First-principles data

crystal  space group  method  remark  alloy formation enthalpy from the P3m1 parent compounds Cu$_{2}$SSe and Cu$_{2}$TeSe [meV/atom]
Cu$_{6}$TeS$_{2}$Se$_{3}$  P3m1, no. 156  DFT-PBEsol  doubtful: the cell and its end members may not have kept one structure  16.50
Cu$_{6}$Te$_{2}$SSe$_{3}$  P3m1, no. 156  DFT-PBEsol  doubtful: the cell and its end members may not have kept one structure  7.566